Computed values

TM run on Ca2GaGeAs (010) surface [#11], thickness t = 4.1 Å (remark: doubtful: it includes the strain energy of another functional's geometry) finished: surface formation energy = 0.7 J m-2
vdW-DF3-opt2 run on Nb8V2Mo [C2/m], (110) surface, 8.7 Å film (remark: doubtful: it includes the strain energy of another functional's geometry) finished: surface formation energy = 2.7 J m-2
HSE12s+SOC run on Ta3Ru2Al (110) surface [#123], thickness t = 6.3 Å (remark: doubtful: it includes the strain energy of another functional's geometry) finished: surface formation energy = 2.4 J m-2
HSE run on PtCu (110) surface [#26], thickness t = 4.5 Å (remark: doubtful: it includes the strain energy of another functional's geometry) finished: surface formation energy = 1.6 J m-2
HSE run on BaAsF (001) surface [#63], thickness t = 10.7 Å (remark: doubtful: it includes the strain energy of another functional's geometry) finished: surface formation energy = 0.4 J m-2
GGA-PBEsol run on VWGe4 (110) surface [#123], thickness t = 9.3 Å finished: surface formation energy = 2.0 J m-2
HISS+SOC run on Ta2Ru (001) surface [#139], thickness t = 4.8 Å (remark: doubtful: it includes the strain energy of another functional's geometry) finished: surface formation energy = 4.2 J m-2
MACE-MPA-0 (machine-learned potential) run on V7Si (100) surface [#139], thickness t = 8.4 Å finished: surface formation energy = 2.4 J m-2
GGA-PBEsol run on TiRuIrAl (110) surface [#216], thickness t = 12.8 Å finished: surface formation energy = 2.9 J m-2
r²SCAN run on Ta8Nb3 (100) surface [#12], thickness t = 7.7 Å finished: surface formation energy = 2.8 J m-2
SevenNet-0 (machine-learned potential) run on HfZrO (11-20) surface [#156], thickness t = 6.5 Å finished: surface formation energy = 1.5 J m-2
GGA-PBEsol run on WCo5Pt6 (010) surface [#65], thickness t = 17.0 Å finished: surface formation energy = 2.5 J m-2
PET-OMAD-S (machine-learned potential) run on Ca3Mg4Y2 (11-20) surface [#164], thickness t = 11.0 Å finished: surface formation energy = 0.6 J m-2
GGA-PBEsol run on FeIr8 (100) surface [#139], thickness t = 8.1 Å finished: surface formation energy = 3.4 J m-2
SG4 run on CoAuCu4Sn6 [C2/m], (100) surface, 6.2 Å film (remark: doubtful: it includes the strain energy of another functional's geometry) finished: surface formation energy = 1.2 J m-2
GGA-PBEsol run on BaSr4Ca8 (100) surface [#12], thickness t = 12.6 Å finished: surface formation energy = 0.5 J m-2